Pt2AgAu (P2/m), -1% biaxial strain in the (001) plane by SOGGA → lowest zone-centre optic mode frequency (negative when imaginary) 72.05 cm^-1
Cu3Sn2 (C2/m) by PBEsol → cell volume per atom 16.5 Å^3/atom